At the DFT-r2SCAN level, an yttrium dopant on a scandium site (site 4 of 4) in monoclinic ordered Sc0.5Ga0.125Al0.375N [Cm, monoclinic] (1/8 substitution) shows a ΔE_sub of 0.87 eV. According to optB88-vdW, Sb substituting for Se (site 1 of 9) in Hf5Se9Te [P3m1] (1 in 27) (remark: doubtful: it includes the strain energy of another functional's geometry) has a ΔE_sub of 2.69 eV. At the DFT-PBEsol level, a lead dopant on a thallium site in rhombohedral TlSr2SbO6 [R-3, rhombohedral] (1/4 substitution) shows a ΔE_sub of -0.42 eV. According to MACE-MPA-0 (machine-learned potential), a bismuth dopant on a sulfur site (next to 6 Mg) in tetragonal ordered Mg0.75Cd0.125Zn0.125S [P4/mmm, tetragonal] (1/16 substitution) has a ΔE_sub of 4.03 eV. According to optPBE-vdW, a niobium dopant on a germanium site in LiNbO3-type zinc metagermanate [R3c, rhombohedral] (1/8 substitution) (remark: doubtful: it includes the strain energy of another functional's geometry) has a ΔE_sub of -2.65 eV. At the PET-OMAD-S (machine-learned potential) level, a bromine dopant on an arsenic site in chalcopyrite zinc silicon diarsenide (1/16 substitution) shows a ΔE_sub of 1.20 eV. At the DFT (LDA) level, Sn substituting for Ge in TaGe [P213] (1 in 16) (remark: doubtful: it includes the strain energy of another functional's geometry) shows a ΔE_sub of 0.93 eV. According to MACE-MPA-0 (machine-learned potential), a carbon dopant on a nitrogen site (site 2 of 5) in rhombohedral ordered Hf0.6Zr0.2Ti0.2N [R3m, rhombohedral] (1/20 substitution) has a ΔE_sub of 1.18 eV.